First-principles data

Compound & System & Theory & Remark & Greatest recoil energy of any of the slab's Cu atoms [eV] & Greatest recoil energy of any of the slab's Cl atoms [eV] \\
\hline
initially bare Cu(111), after adding 9.1 Cl per nm² & one impact of a neutral 15 eV Ar atom, incident along the normal, aimed at a point 0.1 Å from the highest Cu atom, on a line that passes 1.83 Å from Cl 1.6 Å above the top and 1.97 Å from Cl 1.6 Å above the top, slab at 0 K & r2SCAN molecular dynamics & one trajectory, not a mean & 1.62 & 2.79 \\